DFT results

r2SCAN+rVV10 gives C18H15BrO3 (P-1) a mean Bader charge (C) of 0.16 e, a mean Bader charge (H) of 0.05 e, a mean Bader charge (O) of -1.18 e and a mean Bader charge (Br) of -0.08 e.

DFT-r2SCAN predicts that Ag2As3Se6 (C2/m) has a mean Bader charge (Ag) of 0.41 e, a mean Bader charge (As) of 0.62 e and a mean Bader charge (Se) of -0.45 e.

r2SCAN+rVV10 predicts that Ac2IrBr (R-3m) has a mean Bader charge (Ac) of 1.58 e, a mean Bader charge (Ir) of -2.27 e and a mean Bader charge (Br) of -0.88 e.

DFT-r2SCAN gives tetragonal AuIr2Nb2 (#127) a mean Bader charge (Nb) of 1.46 e, a mean Bader charge (Ir) of -1.21 e and a mean Bader charge (Au) of -0.50 e.

r2SCAN+rVV10 predicts that triclinic Sr5Se7 (#2) has a mean Bader charge (Sr) of 1.51 e and a mean Bader charge (Se) of -1.08 e.

r2SCAN+rVV10 gives rhombohedral In6MgBr8 (#148) a mean Bader charge (Mg) of 1.71 e, a mean Bader charge (In) of 0.71 e and a mean Bader charge (Br) of -0.75 e.

DFT-r2SCAN predicts that tetragonal In2IrCo2Sc5 (#127) has a mean Bader charge (Sc) of 1.43 e, a mean Bader charge (Co) of -1.63 e, a mean Bader charge (Ir) of -2.25 e and a mean Bader charge (In) of -0.82 e.

DFT-r2SCAN predicts that cubic FeMnHf2 (#225) has a mean Bader charge (Hf) of 1.07 e, a mean Bader charge (Mn) of -0.90 e and a mean Bader charge (Fe) of -1.25 e.

DFT-r2SCAN gives tetragonal CuRuTi4 (#123) a mean Bader charge (Ti) of 0.71 e, a mean Bader charge (Ru) of -1.68 e and a mean Bader charge (Cu) of -1.17 e.

DFT-r2SCAN predicts that tetragonal AlCuPd2 (#139) has a mean Bader charge (Pd) of -0.98 e, a mean Bader charge (Cu) of 0.12 e and a mean Bader charge (Al) of 1.85 e.

DFT-r2SCAN gives NaCe2Ag3S6 (C2/m) a mean Bader charge (Na) of 0.86 e, a mean Bader charge (Ag) of 0.48 e, a mean Bader charge (Ce) of 1.94 e and a mean Bader charge (S) of -1.03 e.

r2SCAN+rVV10 predicts that triclinic C12H23PSe (#2) has a mean Bader charge (C) of -0.14 e, a mean Bader charge (H) of 0.01 e, a mean Bader charge (P) of 1.93 e and a mean Bader charge (Se) of -0.57 e.

r2SCAN+U predicts that tetragonal Np2O2BrCl (#99) has a mean Bader charge (Np) of 2.11 e, a mean Bader charge (O) of -1.35 e, a mean Bader charge (Br) of -0.73 e and a mean Bader charge (Cl) of -0.79 e.

DFT-r2SCAN gives tetragonal Fe8V4Tb (#139) a mean Bader charge (Tb) of 1.48 e, a mean Bader charge (V) of 0.66 e and a mean Bader charge (Fe) of -0.52 e.

DFT-r2SCAN gives LaAg2PuO2Te2 (P4mm) a mean Bader charge (Ag) of 0.16 e, a mean Bader charge (La) of 2.02 e, a mean Bader charge (Pu) of 1.98 e, a mean Bader charge (O) of -1.35 e and a mean Bader charge (Te) of -0.81 e.

DFT-r2SCAN gives tetragonal Sn3AuPd4Ca2 (#115) a mean Bader charge (Ca) of 1.45 e, a mean Bader charge (Pd) of -0.74 e, a mean Bader charge (Au) of -0.67 e and a mean Bader charge (Sn) of 0.24 e.

DFT-r2SCAN predicts that Rb2CaZnF6 (Fm-3m) has a mean Bader charge (Rb) of 0.90 e, a mean Bader charge (Ca) of 1.66 e, a mean Bader charge (Zn) of 1.51 e and a mean Bader charge (F) of -0.83 e.

DFT-r2SCAN predicts that Al2CTe (I-42d) has a mean Bader charge (Al) of 2.21 e, a mean Bader charge (C) of -2.93 e and a mean Bader charge (Te) of -1.49 e.

r2SCAN+U predicts that monoclinic CoP4O12 (#15) has a mean Bader charge (Co) of 1.91 e, a mean Bader charge (P) of 3.87 e and a mean Bader charge (O) of -1.45 e.

DFT-r2SCAN gives tetragonal Au5La4Sr (#123) a mean Bader charge (Sr) of 1.35 e, a mean Bader charge (La) of 1.51 e and a mean Bader charge (Au) of -1.48 e.

r2SCAN+rVV10 gives monoclinic Ta2Ag3K3Se8 (#15) a mean Bader charge (K) of 0.84 e, a mean Bader charge (Ag) of 0.22 e, a mean Bader charge (Ta) of 1.76 e and a mean Bader charge (Se) of -0.84 e.

DFT-r2SCAN predicts that monoclinic Al13Tl3S21 (#8) has a mean Bader charge (Tl) of 0.72 e, a mean Bader charge (Al) of 2.34 e and a mean Bader charge (S) of -1.55 e.

DFT-r2SCAN gives NASICON-type Zr2Na4Ge3O12 a mean Bader charge (Na) of 0.90 e, a mean Bader charge (Zr) of 2.74 e, a mean Bader charge (Ge) of 2.47 e and a mean Bader charge (O) of -1.37 e.

DFT-r2SCAN gives Y4Pd3Al (Pmm2) a mean Bader charge (Y) of 1.60 e, a mean Bader charge (Pd) of -1.80 e and a mean Bader charge (Al) of -0.97 e.